Calculations on tetragonal CuCs5PoO2 (space group #123) with HSE06 yield a calculated VBM–CBM gap of 1.80 eV. Calculations on monoclinic SnPdY2 (space group #11) with r2SCAN yield a real part of the dielectric constant at a wavelength of 633 nm of -2.3 and an ε″(633 nm) of 17. Calculations on monoclinic IrNi (space group #12) with r2SCAN yield an E_f of 0.03 eV/atom. With r2SCAN, we obtain for orthorhombic PtNa2S2 (space group #36) an average Bader charge of Na of 0.86 e, an average Bader charge of Pt of 0.02 e and an average Bader charge of S of -0.87 e.